First-principles data

Pt$_{2}$Pd$_{2}$Se [Cmcm] by r2SCAN meta-GGA => V/N 17.7 A^3/atom
Si: silicon with 1 Pd and 2 H added, and 1 Si removed, in charge state −1, structure 6095af by our DFT code (PBEsol) => E − E$_{initial}$ -1.43 eV
15% ZnTe-alloyed MgTe grown at T = 720 °C and anion share 1 with doping levels of 10^16.12 cm⁻³ (Na) and 10^16 cm⁻³ (Cl) by VASP (PBEsol) => log₁₀ of the hole density in cm⁻³ 16.17, solid solubility as log10(atoms/cm³) 19.02, μ − μ$_{sat}$ -0.136 eV
AlGaAs$_{2}$ (0.5 µm, 2e15 cm⁻³ doping) by GGA-PBEsol => mixing energy relative to the binary end members 4.4 meV per atom